the coincidence interface of Cu(111) with Ta-terminated WC-type TaN(0001) (matched at 4:3 surface cells, rotated by 30°, TaN strained by -0.6% and -0.6%) was studied in r2SCAN (remark: an idealized interface), where its minimum interfacial Cu-N distance equals 3.84 Å and its minimum interfacial Cu-Ta distance equals 2.54 Å. Within r2SCAN, the coincidence interface of Cu(111) with N-terminated TiN(111) (4:3 supercell match, relative rotation 30°, with the strain (-2.4% and -2.4%) applied to TiN) (remark: an idealized interface) is found to have a minimum interfacial Cu-N distance of 1.90 Å and a minimum interfacial Cu-Ti distance of 2.81 Å.